{"compound": "amorphous In-Ga-Zn-O (In:Ga:Zn = 4:1:1)", "system": "102 O atoms, defect-free, quenched sample 7", "method": "r²SCAN", "remark": "not checked against measurements; a learned potential made the glass", "one-sigma scatter of initial-state 1s BE shifts among O atoms [eV]": 0.36, "initial-state min(E_B) − ⟨E_B⟩ for O 1s [eV]": -0.79, "highest initial-state O 1s core-level shift (CLS) with respect to the atoms' mean binding energy [eV]": 0.93}
{"compound": "amorphous In-Ga oxide (In:Ga = 2:1)", "system": "108 O atoms, defect-free, quenched sample 6", "method": "r²SCAN", "remark": "not checked against measurements; a learned potential made the glass", "one-sigma scatter of initial-state 1s BE shifts among O atoms [eV]": 0.29, "initial-state min(E_B) − ⟨E_B⟩ for O 1s [eV]": -0.64, "highest initial-state O 1s core-level shift (CLS) with respect to the atoms' mean binding energy [eV]": 0.80}
{"compound": "amorphous In-Ga-Zn-O (In:Ga:Zn = 3:1:1)", "system": "98 O atoms, defect-free, quenched sample 7", "method": "r²SCAN", "remark": "not checked against measurements; a learned potential made the glass", "one-sigma scatter of initial-state 1s BE shifts among O atoms [eV]": 0.34, "initial-state min(E_B) − ⟨E_B⟩ for O 1s [eV]": -0.92, "highest initial-state O 1s core-level shift (CLS) with respect to the atoms' mean binding energy [eV]": 0.70}